compound  space group  case  functional  remark  result
amorphous In-Ga-Zn oxide (In:Ga:Zn = 5:1:6)  -  O atom (bonded to 1 In and 3 Zn; 3.10 Å from the defect) at an O vacancy (charge 0; the missing O was bonded to 1 In and 2 Zn; nearest metals In at 1.3 Å, Zn at 1.7 Å, Zn at 2.7 Å, Zn at 2.8 Å and Zn at 3.2 Å)  r²SCAN  such values missed their lab check; a learned potential made the glass; includes a lasting rearrangement of the glass  ¹⁷O quadrupolar coupling constant C_Q -1.73 MHz; electric-field-gradient (EFG) asymmetry η 0.80
amorphous indium gallium zinc oxide with an atomic ratio of In:Ga:Zn = 1:1:4  -  Zn atom (neighbours O at 1.90, 1.95, 2.04 and 2.09 Å; nearest metal Zn at 2.98 Å), quenched sample no. 6, free of defects  HSE06 ΔSCF on r2SCAN geometries  not checked against measurements; a learned potential made the glass  Zn 2p chemical shift in binding energy, referenced to the average of all Zn sites in the defect-free film 0.14 eV
neutral Si–O bond hydrolysis in Si(OH)2F–OSiH3 (SiO2 cluster model) in water  -  1 extra explicit H2O, pure water with no added etchant, stepwise via adduct  PBE0-D3(BJ)/SMD//B3LYP-D4  this method missed its lab check; the change with temperature is unreliable  log₁₀(k_TST/s⁻¹) per bond (pure H₂O, 80 °C) -0.2; log₁₀(k_TST/s⁻¹) per bond (pure H₂O, 160 °C) 0.6
scission of the Si-N bond of SiF3-N(SiH3)2 (a Si3N4 model cluster) by OH⁻ in aqueous solution  -  explicit solvation by 4 further H2O, 1 mol dm⁻³ etchant, associative mechanism as an alternative to the lowest route found  PBE0-D3(BJ)/SMD//B3LYP-D4  this method missed its lab check; rough, as a constrained structure stands in for a saddle; ωB97M-V's Si-N barriers are far below those from measured etch rates  Gibbs free energy of activation ΔG‡ at 25 °C for the greatest climb from the reactants or any previously reached minimum 73.5 kJ mol⁻¹
amorphous SiO2 with 4.1 OH/nm²  -  band of the rock of CH3 bonded to N (mixed with the rock of CH3 bonded to C; the higher in wavenumber of 2 such; 3 modes per cell) at the reacting site before the step O-H* + O-Hf(NEtMe)3* → (O)2Hf(NEtMe)2* + HNEtMe (earlier: Hf(NEtMe)4 binds at O-H and loses NEtMe as HNEtMe), 1.5 nm² supercell  r2SCAN+rVV10  not checked against measurements; one small patch, and a learned potential made the glass  integrated IR absorption intensity per cell, polarised along the surface normal 19 km/mol
the reaction AlH3(N(CH3)3)* → AlH2(N(CH3)3)* + H* on Al-terminated RuAl(100) precovered with 7.4 CO per nm²  -  1.07 nm² cell  rev-vdW-DF2  -  breaking Al-H bond distance at the TS 2.68 Å; ν‡ (magnitude of the imaginary frequency, fixed slab) 871 1/cm; net Bader charge of the adsorbate at the transition state -0.60 e; zero-point vibrational energy correction to the forward reaction barrier -0.09 eV
lutetium-doped Hf0.5Zr0.5O2 in the polar Pca2_1 phase, Lu on 6.25% of cation sites with compensating V_O on 1.56% of O sites  -  uniform switching through the tetragonal structure, (001) film, ε_biax = 0%, one quasirandom Hf15Zr15Lu2O63 cell  r2SCAN+rVV10  this method missed its lab check; real films switch at far lower fields  intrinsic coercive field from max. dE/dP along the path, forward switching 11.1 MV/cm; intrinsic coercive field from the maximum slope of the switching path, backward 9.1 MV/cm
a-GaZnO (Ga:Zn = 1:1)  -  O atom (bonded to 2 Ga; 1.59 Å from the defect) at interstitial H (charge -1; as a hydroxyl; nearest metals Zn at 2.5 Å, Ga at 2.5 Å, Zn at 2.5 Å, Ga at 2.6 Å and Ga at 3.0 Å)  r²SCAN  such values missed their lab check; a learned potential made the glass; metals trap two of the electrons; includes a lasting rearrangement of the glass  ¹⁷O quadrupolar coupling constant C_Q -5.30 MHz; electric-field-gradient (EFG) asymmetry η 0.88
amorphous indium gallium zinc oxide with an atomic ratio of In:Ga:Zn = 1:2:1  -  O atom (neighbours Ga at 1.89 Å (which has 4 O), Ga at 1.94 Å (5 O), Ga at 1.95 Å (4 O); 3.29 Å from the defect) at an O vacancy (charge +2; the missing O was bonded to 1 In and 2 Ga; nearest metals Ga at 2.1 Å, Ga at 2.3 Å, In at 3.2 Å, In at 3.4 Å and Ga at 3.5 Å), broadened by 1 eV, energy scale aligned to the experimental peak of ZnO  r2SCAN with a full core hole  not checked against measurements; a learned potential made the glass; the structure isn't a minimum in HSE06; includes a lasting rearrangement of the glass  X-ray absorption cross section at the single peak of the oxygen K edge 1.39 Mb
4H-SiC(000-1) surface with every top C atom bearing one H, once 8.1 H/nm² have been adsorbed  -  surface unit cell of 0.98 nm²  r2SCAN+rVV10  a rebuilt layer, which a real surface needn't reach; on the hexagonally stacked one of this polytype's two terraces  avg. Bader partial charge prior to modification, surface C binding 1 added H -2.54 e; final-state mean Bader charge of surface carbon bonded to 1 added H -1.82 e; average initial length of the C–Si back bonds left unbroken by the modification, for surface C atoms that bond to 1 added H 1.879 Å; ⟨d(C–Si)⟩ of the intact back bonds after modification for surface C bonded to 1 of the added H atoms 1.869 Å
gaseous Pt(MeCp)Me  -  name: methyl(methylcyclopentadienyl)platinum  G0W0@ωB97X-D3(BJ)//ωB97X-D3(BJ)  not checked against measurements; a ground state's spin is unsure  BE of occupied level 13 (levels counted from the highest, degeneracies grouped) 15.0 eV; BE of occupied level 14 (levels counted from the highest, degeneracies grouped) 16.9 eV; BE of occupied level 15 (levels counted from the highest, degeneracies grouped) 18.1 eV; BE of occupied level 16 (levels counted from the highest, degeneracies grouped) 21.1 eV; BE of occupied level 17 (levels counted from the highest, degeneracies grouped) 21.2 eV; BE of occupied level 18 (levels counted from the highest, degeneracies grouped) 22.9 eV
a-InGaZnO4 (low density, 5.53 g/cc)  -  O atom (of a hydroxyl; neighbours Ga at 1.90 Å (which has 5 O), Zn at 2.10 Å (4 O), Zn at 2.13 Å (4 O); H at 0.993 Å; 0.99 Å from the defect) at interstitial H (charge +1; as a hydroxyl; nearest metals Ga at 2.3 Å, Zn at 2.4 Å, Zn at 2.5 Å, Zn at 2.5 Å and Ga at 2.9 Å), broadened by 1 eV, energy scale aligned to the experimental peak of ZnO  LAK with a full core hole on r2SCAN geometries  not checked against measurements; a learned potential made the glass  X-ray absorption cross section at the single peak of the oxygen K edge 1.62 Mb
ordered Hf0.5Zr0.5O2  Pc  nearest-neighbor La_Hf–Y_Zr pair, polar orthorhombic phase, Hf and Zr in alternate (001) planes, charge 0, atom: Y with 7 O at 2.19 to 2.35 Å, part of the defect  PBEsol ΔSCF on r2SCAN geometries  such values missed their lab check, which had only other elements  Y 3d core-level shift with respect to Y_Hf in the -1 charge state 0.27 eV
monoclinic hafnium dioxide  -  nearest-neighbor Sc_Hf–Cu_i pair, charge -2, atom: Sc with 7 O at 2.12 to 2.33 Å and 1 Cu at 2.55 Å, part of the defect  r²SCAN  -  net Bader charge on Sc in the ground state 2.06 e
hydroxylated bixbyite In2O3(111), with 3.4 bridging OH per nm²  -  reaction O-InMe2* + O → O-InOMe* + Me (ligand's substitution by a radical; following O-H* + InMe3 → O-InMe2* + CH4; the grafted In is bonded to one O and one OH of the surface), 1.78 nm² cell  HSE06-D3(BJ)//r2SCAN+rVV10  not checked against measurements  E(separated products) − E(separated reactants) -0.32 eV; energy change from separated reactants to products still adsorbed on the surface -0.62 eV; desorption energy of the gaseous product 0.30 eV
Pt_5 on ML 1T-PtSe2  -  no chemical reaction with the support  rev-vdW-DF2  the same calculation in r2SCAN+rVV10 missed its lab check; rests on an intact structure that is metastable against reacting with the surface  energy difference between heaped or upright and flat-lying structures (former minus latter) -0.66 eV
Si on Ga's site with added H near the interface of pseudomorphic Al0.25Ga0.75N on GaN(0001)  -  3.6 Å into the GaN from interface 1, the Ga face, (0001), of GaN against Al0.25Ga0.75N  HISS  one site in one model; a metastable level in HSE06; the passivant doesn't stay bonded at the defect; the same calculation in HSE06 missed its lab check  defect transition level (+2/+1) above EV of GaN 4.03 eV; defect transition level (+1/0) above EV of GaN 1.66 eV
organosilicate glass (SiCOH) with 25% of the bridging O atoms replaced by CH2 (Si32C16O48H32 supercell)  -  reaction Si-O + CH3OH → Si-OCH3 + H-O of one molecule with one Si-O bond, at one typical 1.62 Å bond of the attacked SiO4 unit, leaving O shared by 2 Si with a bond angle of 128°, transition-state values  r2SCAN+rVV10  the glass is a bond-switching model  Si···O separation of the attacked centre and the leaving atom 2.14 Å; Si(attacked)–O(molecule) distance 1.69 Å; distance between the O of the molecule and the transferred H 1.72 Å; interatomic distance between the departing O and the migrating H 0.98 Å
Ta3N5 (amorphous)  -  reaction Ta-N + HCl → Ta-Cl + H-N of one molecule with one Ta-N bond, one typical site with d(Ta–N) = 2.04 Å, CN(attacked Ta) = 5 N, CN(leaving N) = 4 Ta, ∠Ta–N–Ta = 97°, 98° and 140° to this bond  r2SCAN+rVV10  this method missed its lab check on reaction energies; a learned potential made the glass; other bonds change too; the search is unsure in glasses with a metal; the molecule splits at another bond first; the attacked bond doesn't fully break  reaction energy relative to the gas-phase molecule and the pristine glass (negative = exothermic) 1.35 eV
TiN(111) covered by 2/3 ML O + 1/3 ML OH, both on the N sites that continue the bulk lattice  -  Cl atom (in Cl5Si2; bonded to Si; one of 5 alike) of the adsorbed product of the step O-H* + Si2Cl6 → O-Si(SiCl3)Cl2* + HCl (SiCl3 = trichlorosilyl), coverage 1.08 × 10¹⁴ cm⁻²  r2SCAN on r2SCAN+rVV10 geometries  an idealized termination; the product may have lower forms; the hole is probably overscreened in this small cell; a charge-transfer final state, so the main line may lie higher  Q_Bader of Cl (final state, incl. core-hole charge) -0.11 e; adsorbate Bader electron gain in the core-hole state (overstates charge transfer) 0.65
gaseous Si(SH)3  -  name: tris(sulfanyl)silicon  binary-encounter-Bethe (BEB) theory on G0W0 levels//ωB97X-D3(BJ)  not checked against measurements  total electron impact ionisation cross-section at 70 eV 16.3 Å²; total electron impact ionisation cross-section at 100 eV 15.0 Å²; total electron impact ionisation cross-section at 200 eV 11.1 Å²; total electron impact ionisation cross-section at 500 eV 6.10 Å²; total electron impact ionisation cross-section at 1000 eV 3.60 Å²
zirconium mononitride (ZrN)  Fm-3m  Pd dissolved, chemical potentials bounded by the elemental phases or spontaneous vacancy formation, competing compounds not considered  PBEsol on r2SCAN geometries  not checked against measurements  Q_int (equilibrium, Zr-rich, from the most stable site) 6.37 eV; Q_int (equilibrium, N-rich, from the most stable site) 7.68 eV
gas-phase silylation reaction Ni(acac)2 + SiH2Cl2 ⟶ Ni(SiHCl2)(acac) + H(acac)  -  Hacac: acetylacetone (enol), acac: acetylacetonate  ωB97X-D3(BJ)  a ground state's spin is unsure  singlet TS entropy relative to isolated reactants (T = 298 K, p = 1 bar) -192.7 J/(mol K); change in zero-point energy on going from the free reactants to the singlet transition state -0.4 kJ mol⁻¹
zirconium diboride (ZrB2)  P6/mmm  Be diffusing interstitially  r²SCAN  not checked against measurements  migration barrier within the (001) plane 1.52 eV; migration barrier in all three dimensions 1.76 eV; energy of the true interstitial relative to the lowest-energy configuration, in which it occupies a host site 0.11 eV; migration barrier for purely interstitial diffusion, without occupying a host lattice site 1.41 eV
a-InGaO (In:Ga = 2:1)  -  O atom (neighbours Ga at 1.90 Å (which has 5 O), Ga at 2.01 Å (5 O), In at 2.10 Å (6 O), In at 2.33 Å (6 O)), undefected host, quenched structure no. 8, broadening width 1 eV, energies corrected to reproduce the experimental peak in ZnO  r2SCAN with a full core hole  not checked against measurements; a learned potential made the glass  O K-edge absorption cross section at the 1st of 2 peaks 1.31 Mb; absolute height of the 2nd of 2 peaks in the oxygen K-edge absorption spectrum 0.83 Mb
β-Si3N4(0001) with surface densities of 6.0 nm⁻² for NH2 and 6.0 nm⁻² for NH  -  band of the antisymmetric Si-N stretch of N bonded to Hf and two Si (one mode per cell) at the reacting site before the step N-HfCl(NH2)2* + NH3 → N-Hf(NH2)3* + HCl (earlier: HfCl4 binds at N-H and loses Cl as HCl, then NH3 replaces the grafted group's Cl with NH2, releasing HCl (twice)), 1.5 nm² supercell  rev-vdW-DF2  such values missed their lab check in r2SCAN+rVV10  harmonic frequency 1050 1/cm
the reaction Hf(N(CH3)2)3(NH)* + H* → Hf(N(CH3)2)2(NH)* + HN(CH3)2* on Hf/N-terminated HfN(100)  -  -  harmonic transition-state theory on optB88-vdW//rev-vdW-DF2  the same calculation in rev-vdW-DF2 missed its lab check on barriers; a much lower path may exist  200 °C forward rate constant per site at unit coverages, log10(k/s⁻¹) -12.1; 300 °C forward rate constant per site at unit coverages, log10(k/s⁻¹) -7.7; 400 °C forward rate constant per site at unit coverages, log10(k/s⁻¹) -4.6; common logarithm of the rate constant of the back reaction in s⁻¹ per site, at 300 °C and unit coverages 3.8
[Ce(H2PO4)2(H2O)7]²⁺ in aqueous solution  -  tricapped trigonal prismatic, singlet, ligand bound by 2 phosphoryl O, protonated at phosphoryl O ×4; ligand, in any protonation state: phosphate  B3LYP-D4/C-PCM with 12 explicit outer waters  -  average bond distance between Ce and the phosphoryl O of the ligand 2.218 Å; average Ce–OH₂ bond length 2.547 Å; total number of HBs donated to the outer solvating waters 13; number of H-bonds accepted from outer-shell waters 6
palladium (Pd)  Fm-3m  point defect Ar_i, lowest-energy site, kick-out configuration with Ar on the Pd site, Ar coordinated by 13 Pd, host Pd displaced from lattice sites  r²SCAN  run without spin, though r2SCAN would give the crystal moments  Bader charge on Ar -0.06 e; volume of the Ar atom's Bader basin 15.3 Å³
niobium trialuminide (NbAl3)  I4/mmm  point defect K_Nb, chemical potentials bounded by the elemental phases or spontaneous vacancy formation, competing compounds not considered  r²SCAN  not checked against measurements  defect formation energy of dissolved K, Nb-rich chemical potentials, bulk K reference 5.86 eV; defect formation energy of dissolved K, Al-rich chemical potentials, bulk K reference 3.93 eV
LaCl3(10-10)  -  ligand transfer Cl* + HCOOH → HCOO* + HCl, which hands HCOO to a top La atom (originally bonded to 8 Cl), 1.96 nm² cell  transition-state theory on r2SCAN+rVV10  this method missed its lab check on barriers  log10 of the pseudo-first-order rate constant in s⁻¹ per free site, from the gas at 1 Torr and 250 °C -0.4; log10 of the pseudo-first-order rate constant in s⁻¹ per free site, from the gas at 1 Torr and 350 °C -0.1; log10 k_ads→TS (s⁻¹) at 150 °C, adsorbed state as reactant -1.9; log10 k_ads→TS (s⁻¹) at 250 °C, adsorbed state as reactant 0.8; log10 k_ads→TS (s⁻¹) at 350 °C, adsorbed state as reactant 2.7
N2H4 adsorbed on a (211) iridium surface already carrying 1.6 acetylacetonate groups per square nanometer  -  1.82 nm² cell, acac: acetylacetonate  RPBE//rev-vdW-DF2  the same calculation in rev-vdW-DF2 missed its lab check on clean surfaces; the layer rearranges into a higher form than its reference, and a lower one may exist; the layer has a lower arrangement that the search missed; the search may have missed a lower arrangement of the layer; the clean surface's cell may differ in width  ΔE_ads relative to the clean surface (positive = weaker adsorption) -0.25 eV